{"compound": "fluorinated monoclinic HfO₂(1̄11) surface (18.3 F/nm²)", "system": "surface Hf atom (bonded to 4 F and 4 O; 2.2 Å below the adsorbate-free surface's top heavy atom) beside intact adsorbed dicobalt hexacarbonyl tert-butylacetylene, surface coverage 0.76 nm⁻²", "method": "r2SCAN ΔSCF on r2SCAN+rVV10 geometries", "remark": "its lab check passed, but had no case like this; the surface is metastable, as it has a lower form; a bond of the surface opens; less sure for a transition metal in a compound", "Hf 4f7/2 BE shift from the substrate line (initial-state part only) [eV]": 0.63}